Task: estimate the HSE06 result for Ba on Hf's site next to interstitial Cu in monoclinic HfO2 (P21/c) (charge 0, spin 1/2, about C1 symmetry, nucleus: Hf with 7 O at 2.06 to 2.22 Å and 1 Cu at 2.55 Å, 2.55 Å from the atom with the most spin).
Answer: Voronoi spin population of the atom -0.005 electrons and d-orbital spin population in the atom's PAW sphere -0.004 electrons

Task: estimate the HSE06-D3(BJ)//r2SCAN+rVV10 with a CCSD(T) cluster correction result for the reaction O-H* + SiHMe(OEt)2 → O-SiHMe(OEt)* + EtOH (first ligand exchange) on (101) surface of α-cristobalite SiO₂ with 4.9 Q³ silanols per nm² (simulation cell of area 1.63 nm²) (remark: r2SCAN+rVV10 missed its lab check on barriers).
Answer: ΔE‡ relative to the adsorbed reactants 1.28 eV, relative energy of the TS (separated reactants = 0) 0.21 eV, reverse barrier from the adsorbed products 1.32 eV and overall ΔE‡ including the desorption step (greatest rise from any state to any that follows it) 1.28 eV

Q: What does r2SCAN+rVV10//rev-vdW-DF2 give for CCF₃* dissociation to CCF₂* + F* at the (100) surface of iridium (remark: the same calculation in rev-vdW-DF2 missed its lab check)?
A: The E_TS − E_IS, with the adsorbed reactant as initial state is 1.12 eV.

Q: What does HSE06 + transition-state theory with a kT/h prefactor give for an ordinary Al–O bond near the interface between the Al₂SiO₅ film and the GaN(0001) surface (1.1 Å into the amorphous Al2SiO5 from interface 2, the N face, (000-1), of GaN against Al2SiO5, total charge 0, reaction: Al-O + H2 → Al-H + H-O) (remark: one path at one site in one model; the bonds that change differ from those named; not checked against measurements)?
A: The order of magnitude, log10(k/s⁻¹), of the forward rate with zero-point vibrational energy correction at 125 °C is -3.2 and the order of magnitude, log10(k/s⁻¹), of the forward rate with zero-point vibrational energy correction at 400 °C is 3.6.